Calculated properties

Task: estimate the r2SCAN+U result for the (10-1) face of VCa5O6 (C2/m, No. 12) (outermost layer VCa5O6, subsurface VCa5O6, from the bulk band edges).
Answer: CBM depth below vacuum -0.13 eV

Q: What does HSE06 give for the (010) surface of C20H31N8O11V3Zn2 (P1) (ending in C over O, 3 H (out of 4 H) and N, from the bulk band edges)?
A: The CBM depth below vacuum is 3.66 eV.